Computed values

According to r²SCAN+rVV10, C13H8ClCuN5O (P21/m) has a copper 3d occupation number per atom of 9.3, a Cu 3d-band center vs. VBM (occupied states) of -2.28 eV, a carbon 2p occupation number per atom of 2.6, a C 2p-band center vs. VBM (occupied states) of -5.37 eV, an oxygen 2p occupation number per atom of 4.7 and an O 2p-band center vs. VBM (occupied states) of -2.46 eV.